DFT results

[r²SCAN] intermetallic PtPd₃Bi₈ in R3̄, neutral Bi-on-Pd antisite defect (Bi_Pd), vs. pure elements, 24 atoms/cell: defect formation enthalpy ΔHf = 1.63 eV
[PBEsol] Cs₂PdI₂Cl₄ in I4/mmm, neutral missing Cs atom (v_Cs), vs. pure elements, 36 atoms/cell: defect formation enthalpy ΔHf = 4.42 eV